| Crystal | Theory | Remark | per-path rate constant for interlayer hopping down the step at 25 °C [s⁻¹] | per-path rate constant for interlayer hopping down the step at 100 °C [s⁻¹] | per-path rate constant for interlayer hopping down the step at 250 °C [s⁻¹] | per-path rate constant for interlayer hopping down the step at 400 °C [s⁻¹] |
|---|---|---|---|---|---|---|
| Ru adatom on Ru(0001) at a B step with a triangular microfacet and Zn at every third edge site | transition-state theory on r2SCAN+rVV10 with PBEsol's prefactor | this method missed its lab check on barriers; the program warned about an electronic state; functionals disagree on its spin; the slab's magnetism may be an artefact; the added element's arrangement is assumed | 0.16 | 73 | 79000 | 3.8e+06 |
| single Rh adatom at a B-type step on Rh(111) with 50% Ge in the edge row, at every other site | transition-state theory on r2SCAN+rVV10 with PBEsol's prefactor | this method missed its lab check on barriers; the adatom is metastable, as it's lower once it enters or rearranges the surface; the slab's magnetism may be an artefact; the added element's arrangement is assumed | 1800 | 120000 | 1.4e+07 | 2e+08 |
| one adsorbed Mo atom at a step along the close-packed direction of Mo(110) with an alternating Mo–W edge | transition-state theory on r2SCAN+rVV10 | this method missed its lab check on barriers; the slab's magnetism may be an artefact; the added element's arrangement is assumed | 6.1e-17 | 3.4e-11 | 0.00012 | 0.50 |
| a single Ta adatom at a B step (with a triangular microfacet) of Cu(111) | transition-state theory on RPBE with r2SCAN+rVV10's prefactor | the same calculation in r2SCAN+rVV10 missed its lab check on barriers; the adatom is metastable, as it's lower once it enters or rearranges the surface; functionals disagree on its spin | 0.00020 | 0.31 | 1300 | 140000 |
| Co monomer at a B step, the kind with triangular microfacets, on Co(0001) | transition-state theory on r2SCAN+rVV10 with RPBE's prefactor | this method missed its lab check on barriers | 0.016 | 12 | 22000 | 1.4e+06 |
| a single Ir adatom at a B step (with a triangular microfacet), with Cu in every second site of its edge, of Ir(111) | transition-state theory on RPBE with r2SCAN+rVV10's prefactor | the same calculation in r2SCAN+rVV10 missed its lab check on barriers; the adatom is metastable, as it's lower once it enters or rearranges the surface; the added element's arrangement is assumed | 3e-09 | 4.7e-05 | 2.9 | 1300 |
| lone aluminum adatom at a close-packed Al(100) step | transition-state theory on PBEsol with r2SCAN+rVV10's prefactor | the same calculation in r2SCAN+rVV10 missed its lab check on barriers | 0.46 | 200 | 210000 | 1e+07 |
| single Ru atom adsorbed at a close-packed step of Ta(110) | transition-state theory on r2SCAN+rVV10 with PBEsol's prefactor | this method missed its lab check on barriers; the program warned about an electronic state; the slab's magnetism may be an artefact | 1.3e-20 | 3.7e-14 | 8.6e-07 | 0.010 |
| Ru/Pt(111) (single adatom, B step, triangular microfacet) | transition-state theory on RPBE with PBEsol's prefactor | the same calculation in r2SCAN+rVV10 missed its lab check on barriers | 1100 | 85000 | 1.3e+07 | 2e+08 |
| single W atom adsorbed at a close-packed step of Ag(100) | transition-state theory on PBEsol with r2SCAN+rVV10's prefactor | the same calculation in r2SCAN+rVV10 missed its lab check on barriers; the adatom is metastable, as it's lower once it enters or rearranges the surface | 3.5e-07 | 0.0022 | 46 | 11000 |